Formula; Symmetry; System; Method; Remark; Result
tetragonal SnCu2Au2Sb; I4mm; neutral gold-site vacancy (V_Au) (next to 1 Au, 4 Cu, 4 Sb and 1 Sn), 30-atom host supercell, chemical potentials taken from the elemental phases; DFT-r2SCAN; -; formation energy 0.63 eV
Ga2Al2NP3; P3m1; neutral P-on-Ga antisite (next to 1 N), 32-atom cell, from the pure elements; rSCAN; doubtful: it includes the strain energy of another functional's geometry; formation energy 2.40 eV
tetragonal Si5CGe4; I-4; neutral carbon-site vacancy (V_C), cell size N_atoms = 40; DFT-r2SCAN; -; "mean radial displacement of the defect's first coordination shell (positive outward) -0.181 Å; displacement d_max of the most displaced host atom 0.263 Å"
rhombohedral AlAuS2; R-3m; neutral interstitial argon atom (Ar_i), 64-atom host supercell, chemical potentials taken from the elemental phases; r2SCAN+SOC; doubtful: it includes the strain energy of another functional's geometry; formation energy 2.65 eV
orthorhombic Al3GaInP5; Imm2; (100) face, t_film = 5.9 Å; DFT-HSE06; -; computed band gap 1.05 eV
hexagonal Ni2W; P6/mmm; (10-10) face, t_film = 3.5 Å; WC; -; work function 4.99 eV
orthorhombic Al2CuAgTi2; Amm2; neutral silver-site vacancy (V_Ag) (12-fold site), 36-atom host supercell, chemical potentials taken from the elemental phases; DFT-HSE06; doubtful: it includes the strain energy of another functional's geometry; formation energy 1.01 eV
CuNiCoTi; -; (110) film, approximately 8 Å thick, with Al on the outermost Cu sites; PBEsol+DMFT; -; "largest long-lived d-shell local moment in the paramagnetic state 0.189 Bohr magnetons; maximum short-time (τ = 0) d-shell moment 1.621 Bohr magnetons; quasiparticle mass enhancement 1/Z 1.275"